DFT results

P diffusion along the Σ3 (112)[1-10] symmetric tilt grain boundary in fcc Rh was studied in RPBE (remark: the same calculation in r2SCAN missed its lab check), where its energy change on segregation from the lowest-energy site in bulk Rh (negative if energetically favourable) equals -1.41 eV.